We ran DFT (r2SCAN) on an O atom (bonded to 1 In and 2 Zn; 2.33 Å from the defect) at an O vacancy holding one H (charge -1; as H on metal; the missing O was bonded to 1 In, 1 Ga and 1 Zn; nearest metals Ga at 1.8 Å, Zn at 2.1 Å, In at 2.6 Å, Zn at 2.7 Å and Zn at 3.3 Å) in amorphous InGaZnO4 (remark: not checked against measurements; a learned potential made the glass; it may ionize in a larger cell; metals trap two of the electrons, and in HSE06 such forms are almost never as stable as charge +1; includes a lasting rearrangement of the glass; without the cell's charged background, about 0.2 eV higher per unit of positive charge; with the core hole its sign may differ) and found that its initial-state O 1s core-level binding energy shift relative to the O average in the defect-free film is -0.38 eV and its O 1s binding energy shift without final-state effects, relative to the same atom in the absence of the defect is 0.37 eV.